DFT results

| Formula | Symmetry | Case | Functional | Remark | Result |
|---|---|---|---|---|---|
| simulation model 2 of a non-crystalline SiO$_2$ layer over non-crystalline InGaZnO$_4$ | - | O atom (bonded to 1 O at 1.44 Å, 1 Ga at 1.92 Å and 1 In at 2.34 Å; 3.2 Å from the defect's centre; 2.3 Å into the amorphous InGaZnO4 from the interface) at a Ga vacancy with added H (charge 0; 1.3 Å into the amorphous InGaZnO4 from the interface) in a stack | r²SCAN ΔSCF on HSE06 geometries | atoms' shifts narrowly missed their lab check; one small model of the interface; includes a wider rearrangement of the stack; atoms move off their sites | ΔBE(O 1s) vs. the interior mean of defect-free amorphous InGaZnO$_4$ 1.54 eV |
| β-Si$_3$N$_4$ | - | Hf$_\text{Si}$–O$_\text{N}$ complex, charge -3, on the N site with 3 Si at 1.73 to 1.74 Å, atom: O with 1 Si at 1.65 Å and 1 Hf at 1.99 Å, part of the defect | PBEsol ΔSCF on r²SCAN geometries | such values missed their lab check | O 1s core-level binding energy shift relative to substitutional O on the N site in charge state +1 -5.69 eV |
| amorphous mixed oxide of indium, gallium and zinc in the atomic proportions 1:1:4 | - | O atom (neighbours Zn at 1.97 Å (which has 3 O), Ga at 1.97 Å (5 O), Zn at 2.03 Å (4 O), In at 2.19 Å (6 O); 2.66 Å from the defect) at an O vacancy with one H 3.4 Å away (charge -1; as H on metal; the missing O was bonded to 1 Ga and 2 Zn; the metals nearest to the vacant site are Zn at 1.6 Å, Zn at 1.7 Å, Zn at 2.1 Å, Zn at 2.2 Å and Zn at 3.3 Å) | HSE06 ΔSCF on r²SCAN geometries | not checked against measurements; a learned potential made the glass; it may ionize in a larger cell; metals trap two of the electrons, and in HSE06 such forms are almost never as stable as charge +1; includes a lasting rearrangement of the glass; without the cell's charged background, about 0.2 eV higher per unit of positive charge | O 1s chemical shift in binding energy, referenced to the average of all O sites in the defect-free film -0.23 eV |
| amorphous ternary oxide containing indium and zinc in a mole ratio of 1 to 3 | - | hydroxyl's O at interstitial H (charge -1; with two electrons trapped on metals) | r²SCAN ΔSCF | a learned potential made the glass; without the cell's charged background, about 0.2 eV higher per unit of positive charge; most sites may ionize in a larger cell; most sites include a lasting rearrangement of the glass; most sites are probably less stable than at charge +1 | O 1s BE shift vs. the defect-free film's O mean (average of 29 sites) 1.03 eV; O 1s core-level binding energy shift relative to the O average in the defect-free film (minimum over 29 sites) 0.16 eV; highest O 1s core-level shift among 29 sites, relative to the mean O 1s binding energy of the defect-free film 1.75 eV; chemical shift of the O 1s binding energy with respect to its average in the defect-free film, averaged over the 3 O atoms bound to 2 In and 1 Zn 0.97 eV; chemical shift of the O 1s binding energy with respect to its average in the defect-free film, averaged over the 14 O atoms bound to 1 In and 2 Zn 1.04 eV; O 1s XPS binding-energy shift from the element's average in the defect-free film (mean over the 7 sites 3-fold coordinated by Zn) 1.01 eV |
| a-Al$_2$O$_3$/a-SiO$_2$ stack | - | O atom (bonded to 3 Si at 1.70 to 1.83 Å; 4.1 Å from the defect's centre; 2.0 Å into the amorphous SiO2 from the interface) at an O vacancy (charge +2; 3.1 Å into the amorphous SiO2 from the interface) in a stack | HSE06 ΔSCF | atoms' shifts narrowly missed their lab check; one small model of the interface; atoms move off their sites; includes this model's interface dipole | ΔBE(O 1s) vs. the interior mean of defect-free amorphous Al$_2$O$_3$ 3.46 eV |
| amorphous In-Zn oxide (In:Zn = 2:1) | - | O atom (of a hydroxyl; neighbours Zn at 2.01 Å (which has 5 O), Zn at 2.15 Å (5 O), In at 2.19 Å (6 O); H at 0.965 Å; 0.96 Å from the defect) at interstitial H (charge -1; as a hydroxyl; nearest metals Zn at 2.4 Å, In at 2.5 Å, Zn at 2.8 Å, Zn at 2.8 Å and Zn at 2.9 Å) | HSE06 ΔSCF on r²SCAN geometries | a learned potential made the glass; it may ionize in a larger cell; metals trap two of the electrons, and in HSE06 such forms are almost never as stable as charge +1; includes a lasting rearrangement of the glass; without the cell's charged background, about 0.2 eV higher per unit of positive charge | O 1s chemical shift in binding energy, referenced to the average of all O sites in the defect-free film 1.34 eV |
| Al$_2$O$_3$-covered Al$_{0.25}$Ga$_{0.75}$N(0001) | - | O atom (bonded to 3 Al at 1.76 to 2.08 Å; 2.8 Å from the defect's centre; 5.1 Å into the amorphous Al2O3 from the interface at the Ga face (0001) of Al0.25Ga0.75N) at an O vacancy (charge 0; 3.6 Å into the amorphous Al2O3 from the interface at the Ga face (0001) of Al0.25Ga0.75N) in a stack | PBEsol ΔSCF on HSE06 geometries | atoms' shifts narrowly missed their lab check; one small model of the interface; the glass has partly ordered | O 1s core-level shift relative to the same atom in the defect-free structure -0.36 eV; initial-state contribution to the O 1s core-level shift relative to the same atom without the defect -0.15 eV; final-state term of ΔE$_B$(O 1s) relative to the same atom in the defect-free model -0.21 eV |
| m-phase HfO$_2$(001) contacted on both sides by Ti$_3$AlC(001) | - | O atom (bonded to 3 Hf at 2.00 to 2.14 Å; 2.7 Å from the defect's centre; 4.3 Å into the monoclinic HfO2(001) from the electrode's outer plane) at Mg on Hf's site (2.9 Å into the monoclinic HfO2(001) from the electrode's outer plane) in a stack | LAK ΔSCF on r²SCAN geometries | atoms' shifts narrowly missed their lab check; one small model of the interface; the stack's own moments are left out | O 1s core-level shift relative to the same atom in the defect-free structure -0.60 eV |
| amorphous mixed oxide of indium, gallium and zinc in the atomic proportions 4:1:1 | - | O atom (of a hydroxyl; neighbours In at 2.20 Å (which has 6 O), In at 2.21 Å (6 O), In at 2.38 Å (5 O); H at 0.967 Å; 0.97 Å from the defect) at interstitial H (charge +1; as a hydroxyl; nearest metals In at 2.6 Å, In at 2.7 Å, In at 2.7 Å, In at 3.0 Å and In at 3.1 Å) | LAK ΔSCF on r²SCAN geometries | a learned potential made the glass; without the cell's charged background, about 0.2 eV higher per unit of positive charge | O 1s chemical shift in binding energy, referenced to the average of all O sites in the defect-free film 2.48 eV |
| amorphous mixed oxide of indium, gallium and zinc in the atomic proportions 1:4:1 | - | O atom (neighbours Ga at 1.91 Å (which has 5 O), Zn at 2.12 Å (4 O), In at 2.12 Å (5 O), In at 2.37 Å (6 O); 2.41 Å from the defect) at an O vacancy (charge +2; the missing O was bonded to 2 Ga and 1 Zn; nearest metals Ga at 1.9 Å, Zn at 2.1 Å, Ga at 2.6 Å, Ga at 3.4 Å and Ga at 3.4 Å) | HSE06 ΔSCF on r²SCAN geometries | not checked against measurements; a learned potential made the glass; includes a lasting rearrangement of the glass; without the cell's charged background, about 0.2 eV higher per unit of positive charge | O 1s chemical shift in binding energy, referenced to the average of all O sites in the defect-free film -0.10 eV |
| amorphous ternary oxide containing gallium and zinc in a mole ratio of 1 to 1 | - | O atom (neighbours Ga at 1.88 Å (which has 4 O), Zn at 1.91 Å (4 O), Zn at 1.94 Å (4 O), Zn at 2.35 Å (4 O); 2.41 Å from the defect) at interstitial H (charge -1; as H on metal; nearest metals Zn at 1.7 Å, Ga at 1.8 Å, Zn at 2.6 Å, Ga at 2.7 Å and Zn at 2.7 Å) | LAK ΔSCF on r²SCAN geometries | not checked against measurements; a learned potential made the glass; usually not the lowest form at this charge; without the cell's charged background, about 0.2 eV higher per unit of positive charge | O 1s chemical shift in binding energy, referenced to the average of all O sites in the defect-free film -0.55 eV |
| adsorbate-free Mo (110) facet | - | O atom (bonded to C, and to 2 Mo of the surface) of intact adsorbed HCHO, adsorption density 0.89 nm⁻² | PBEsol ΔSCF on r²SCAN+rVV10 geometries | not checked against measurements | O 1s BE shift (after adding the work function of the surface without adsorbates, reference: O attached to C in HCHO vapor) -3.44 eV |
| amorphous mixed oxide of indium, gallium and zinc in the atomic proportions 2:3:1 | - | O atom (neighbours Ga at 1.84 Å (which has 4 O), In at 2.17 Å (5 O), In at 2.45 Å (5 O), In at 2.47 Å (6 O); 2.49 Å from the defect) at an O vacancy holding two H (charge 0; as two H on metals; the missing O was bonded to 1 In and 2 Ga; nearest metals Ga at 1.8 Å, In at 2.2 Å, Ga at 2.4 Å, Ga at 3.4 Å and Ga at 3.8 Å) | HSE06 ΔSCF on r²SCAN geometries | not checked against measurements; a learned potential made the glass | O 1s chemical shift in binding energy, referenced to the average of all O sites in the defect-free film -0.44 eV |
| amorphous ternary oxide containing indium and gallium in a mole ratio of 2 to 1 | - | O atom (of a hydroxyl; neighbours In at 2.18 Å (which has 4 O), In at 2.23 Å (6 O), In at 2.32 Å (7 O); H at 0.980 Å; 0.98 Å from the defect) at interstitial H (charge -1; as a hydroxyl; nearest metals In at 2.6 Å, In at 2.8 Å, In at 2.8 Å, In at 2.8 Å and Ga at 2.8 Å) | HSE06 ΔSCF on r²SCAN geometries | a learned potential made the glass; metals trap two of the electrons, and in HSE06 such forms are almost never as stable as charge +1; includes a lasting rearrangement of the glass; without the cell's charged background, about 0.2 eV higher per unit of positive charge | O 1s chemical shift in binding energy, referenced to the average of all O sites in the defect-free film 0.62 eV |
| hydroxylated wurtzite ZnO(10-10), with 3.0 terminal OH, 3.0 bridging OH and 3.0 H2O per nm² | - | O atom (in C9H21O3Ti; bonded to C and Ti; accepting an H bond from O; one of 3 alike) of the adsorbed product of the step O-H* + Ti(OiPr)4 → O-Ti(OiPr)3* + iPrOH, coverage 0.75 per nm² | HSE06 ΔSCF on r²SCAN+rVV10 geometries | not checked against measurements; the product may have lower forms | core-electron binding-energy shift of O 1s relative to O bonded to C and Ti in Ti(OiPr)4 vapour -0.45 eV |
| GeO2 on Ge(001) | - | O atom (bonded to 2 Ge at 1.74 to 1.75 Å with an angle of 135°; 2.6 Å from the defect's centre; 2.8 Å into the amorphous GeO2 from the interface) at an O vacancy (charge 0; 2.6 Å into the amorphous GeO2 from the interface) in a stack | r²SCAN ΔSCF on HSE06 geometries | atoms' shifts narrowly missed their lab check; one small model of the interface | O 1s core-level shift relative to the same atom in the defect-free structure 0.19 eV |
| surface-fluorinated ($\bar{1}$11)-oriented monoclinic HfO$_2$ (fluorine areal density 18.3 nm⁻²) | - | O atom (bonded to 2 H, and to Hf of the surface; donating an H bond to F) of intact adsorbed H2O, adsorption density 0.76 nm⁻² | PBEsol ΔSCF on r²SCAN+rVV10 geometries | not checked against measurements; the surface is metastable, as it has a lower form; a bond of the surface opens | O 1s chemical shift referenced to the oxygen atom bonded to 2 H in the free H$_2$O molecule 0.81 eV |
| amorphous ternary oxide containing indium and zinc in a mole ratio of 1 to 2 | - | O atom (neighbours Zn at 1.94 Å (which has 5 O), In at 2.08 Å (6 O), In at 2.08 Å (5 O); 3.18 Å from the defect) at an O vacancy holding one H (charge -1; as H on metal; the missing O was bonded to 3 Zn; nearest metals Zn at 1.7 Å, Zn at 1.7 Å, Zn at 2.8 Å, Zn at 3.1 Å and In at 3.1 Å) | r²SCAN ΔSCF | not checked against measurements; a learned potential made the glass; it may ionize in a larger cell; metals trap two of the electrons, and in HSE06 such forms are almost never as stable as charge +1; includes a lasting rearrangement of the glass; without the cell's charged background, about 0.2 eV higher per unit of positive charge | O 1s chemical shift in binding energy, referenced to the average of all O sites in the defect-free film -0.59 eV |
| amorphous mixed oxide of indium, gallium and zinc in the atomic proportions 5:1:3 | - | O atom (of a hydroxyl; neighbours Ga at 1.97 Å (which has 4 O), In at 2.16 Å (5 O), Zn at 2.35 Å (5 O); H at 0.994 Å; 0.99 Å from the defect) at interstitial H (charge +1; as a hydroxyl; nearest metals Ga at 2.3 Å, In at 2.5 Å, Ga at 2.8 Å, In at 2.9 Å and Zn at 3.0 Å) | HSE06 ΔSCF on r²SCAN geometries | a learned potential made the glass; includes a lasting rearrangement of the glass; without the cell's charged background, about 0.2 eV higher per unit of positive charge | O 1s chemical shift in binding energy, referenced to the average of all O sites in the defect-free film 1.78 eV |
| amorphous ternary oxide containing indium and zinc in a mole ratio of 1 to 5 | - | O atom (neighbours Zn at 1.91 Å (which has 4 O), Zn at 1.92 Å (4 O), Zn at 1.95 Å (4 O), Zn at 2.49 Å (5 O); 2.72 Å from the defect) at interstitial H (charge -1; as H on metal; nearest metals Zn at 1.6 Å, Zn at 1.9 Å, Zn at 2.1 Å, Zn at 3.0 Å and Zn at 3.1 Å) | LAK ΔSCF on r²SCAN geometries | not checked against measurements; a learned potential made the glass; usually not the lowest form at this charge; without the cell's charged background, about 0.2 eV higher per unit of positive charge | O 1s chemical shift in binding energy, referenced to the average of all O sites in the defect-free film -0.65 eV |
| hydroxyl-terminated hexagonal La$_2$O$_3$(0001) with a surface OH density of 10.0 nm⁻² | - | surface O atom (bonded to 2 La, and to Hf of the adsorbate; accepting an H bond from O; 0.1 Å above the adsorbate-free surface's top heavy atom) beside the adsorbed product of the step O-H* + O-Hf(C5H5)(NMe2)2* → (O)2Hf(C5H5)(NMe2)* + HNMe2 (earlier: HfCp(NMe2)3 binds at O-H and loses NMe2 as HNMe2), adsorption density 0.83 nm⁻² | r²SCAN ΔSCF on r²SCAN+rVV10 geometries | its lab check passed, but had no case like this; one of several forms of this termination; the surface is metastable, as it has a lower form; the substrate's O line converged slowly; the product may have lower forms; a little less sure, as it converged slowly | E$_B$(O 1s) − E$_B$(substrate O 1s) 1.02 eV; O 1s final-state shift vs. the substrate line 0.31 eV |
| α-SnO | P4/nmm | K on Sn's site, charge -1, atom: O with 3 Sn at 2.13 to 2.15 Å and 1 K at 2.61 Å, 2.6 Å from the defect | HSE06 ΔSCF on r²SCAN geometries | such values missed their lab check | O 1s core-level binding energy shift from the defect-free crystal -0.55 eV |
| TiN(111)/orthorhombic Hf$_{0.5}$Zr$_{0.5}$O$_2$/TiN(111) stack | - | added O atom (bonded to 4 Ti at 1.90 to 2.01 Å; 2.6 Å into the electrode from the electrode's outer plane that the polarization points towards) at interstitial O (2.6 Å into the electrode from the electrode's outer plane that the polarization points towards) in a stack | LAK ΔSCF on r²SCAN geometries | atoms' shifts narrowly missed their lab check; one small model of the interface; a lower structure may be missing; the stack's own moments are left out; the shift's zero is unsure by a few tenths of an eV; includes this model's interface dipole | O 1s core-level binding-energy shift relative to the mean line 3 to 5.5 Å from the metal in the defect-free orthorhombic Hf$_{0.5}$Zr$_{0.5}$O$_2$ -1.35 eV |
| zircon-type HfSiO$_4$ | - | Al$_\text{Si}$–V$_\text{O}$ complex, charge +1, atom: O with 1 Al at 1.71 Å and 2 Hf at 2.03 to 2.27 Å, 1.7 Å from the defect | r²SCAN ΔSCF | such values missed their lab check | O 1s core-level binding energy shift from the defect-free crystal -0.89 eV; initial-state O 1s binding-energy shift with respect to the pristine crystal -0.71 eV; screening contribution to the O 1s binding-energy shift with respect to the pristine crystal -0.18 eV |
| a-HfO$_2$/a-InGa$_3$Zn$_2$O$_8$ stack | - | O atom (bonded to 3 Hf at 2.02 to 2.29 Å; 2.1 Å from the defect's centre; 5.6 Å into the amorphous HfO2 from the other interface) at an O vacancy (charge +2; 5.8 Å into the amorphous HfO2 from the interface) in a stack | r²SCAN ΔSCF on HSE06 geometries | atoms' shifts narrowly missed their lab check; one small model of the interface | O 1s core-level shift relative to the same atom in the defect-free structure 0.57 eV |
| amorphous ternary oxide containing indium and zinc in a mole ratio of 5 to 1 | - | O atom (of those within 4 Å) whose 1s level changes most at an O vacancy (charge +2) | r²SCAN ΔSCF | not checked against measurements; a learned potential made the glass; without the cell's charged background, about 0.2 eV higher per unit of positive charge; some sites aren't minima in HSE06; some sites include a lasting rearrangement of the glass | O 1s BE shift vs. the defect-free film's O mean (average of 34 sites) 0.33 eV; O 1s core-level binding energy shift relative to the O average in the defect-free film (minimum over 34 sites) -0.76 eV; highest O 1s core-level shift among 34 sites, relative to the mean O 1s binding energy of the defect-free film 1.04 eV; chemical shift of the O 1s binding energy with respect to its average in the defect-free film, averaged over the 4 O atoms bound to 2 In and 1 Zn 0.04 eV; O 1s XPS binding-energy shift from the element's average in the defect-free film (mean over the 7 sites 3-fold coordinated by In) 0.16 eV; chemical shift of the O 1s binding energy with respect to its average in the defect-free film, averaged over the 8 O atoms bound to 3 In and 1 Zn 0.44 eV |
| amorphous In-Ga-Zn oxide (In:Ga:Zn = 3:1:2) | - | O atom (of a hydroxyl; neighbours Ga at 1.89 Å (which has 5 O), In at 2.27 Å (5 O); H at 0.973 Å; 0.97 Å from the defect) at interstitial H (charge -1; as a hydroxyl; nearest metals Ga at 2.4 Å, Ga at 2.5 Å, In at 2.6 Å, In at 2.7 Å and Zn at 3.2 Å) | LAK ΔSCF on r²SCAN geometries | a learned potential made the glass; it may ionize in a larger cell; metals trap two of the electrons, and in HSE06 such forms are almost never as stable as charge +1; without the cell's charged background, about 0.2 eV higher per unit of positive charge | O 1s chemical shift in binding energy, referenced to the average of all O sites in the defect-free film 1.62 eV |
| bare TiN(100) | - | O atom (bonded to C and Si, and to Ti of the surface; O-C 1.42 Å, O-Si 1.78 Å, O-surface Ti 2.10 Å; one of 2 alike) of intact adsorbed Si(OEt)4, coverage 0.86 per nm² | r²SCAN ΔSCF on r²SCAN+rVV10 geometries | not checked against measurements; the hole is probably overscreened in this small cell | core-level O 1s binding-energy shift (relative to O bonded to C and Si in gaseous Si(OEt)4, after adding the adsorbate-free surface's work function) -1.96 eV; final-state (screening) part of the O 1s shift (relative to O bonded to C and Si in gaseous Si(OEt)4, after adding the adsorbate-free surface's work function) -2.30 eV |
| SiO$_2$ layer on the (110) surface of silicon | - | O atom (bonded to 1 B at 1.35 Å and 1 Si at 1.60 Å with an angle of 151°; bonded to the added B; 4.2 Å into the amorphous SiO2 from the interface) at a Si dangling bond (backed by three O) with B in place of the Si (charge 0; 4.1 Å into the amorphous SiO2 from the interface) in a stack | HSE06 ΔSCF | atoms' shifts narrowly missed their lab check; one small model of the interface | ΔBE(O 1s) vs. the interior mean of defect-free amorphous SiO$_2$ 0.01 eV |
| α-cristobalite SiO2(101) with 4.9 Si-H per nm² | - | O atom (in OH; bonded to H, and to Si of the surface; accepting an H bond from O) of reacted O3 (split into OH (with H from the slab, on Si) and HO2 (with H from the slab, on Si)), coverage 0.61 per nm² | HSE06 ΔSCF on r²SCAN+rVV10 geometries | not checked against measurements; other products may be lower | BE(O 1s) − BE(O 1s, O bonded to O in O$_3$ gas) -3.09 eV |
| Al2O3 on GaN(0001) | - | O atom (bonded to 2 Al at 1.94 to 1.96 Å and 2 Ga at 2.01 to 2.07 Å; 4.4 Å from the defect's centre; 0.8 Å into the amorphous Al2O3 from the interface at the Ga face (0001) of GaN) at an N vacancy with added 2 F (charge +1; 1.1 Å into the GaN from the interface at the Ga face (0001) of GaN) in a stack | r²SCAN ΔSCF on HSE06 geometries | atoms' shifts narrowly missed their lab check; one small model of the interface; the glass has partly ordered; includes a wider rearrangement of the stack | ΔBE(O 1s) vs. the interior mean of defect-free amorphous Al$_2$O$_3$ -0.53 eV |
| amorphous In-Ga oxide (In:Ga = 1:2) | - | O atom (neighbours Ga at 1.83 Å (which has 4 O), Ga at 1.90 Å (3 O), In at 2.11 Å (5 O); 2.42 Å from the defect) at an O vacancy holding one H (charge +1; as H on metal; the missing O was bonded to 1 In and 2 Ga; nearest metals Ga at 1.7 Å, In at 2.2 Å, Ga at 2.4 Å, In at 3.2 Å and Ga at 3.6 Å) | LAK ΔSCF on r²SCAN geometries | not checked against measurements; a learned potential made the glass; without the cell's charged background, about 0.2 eV higher per unit of positive charge | O 1s chemical shift in binding energy, referenced to the average of all O sites in the defect-free film 0.84 eV |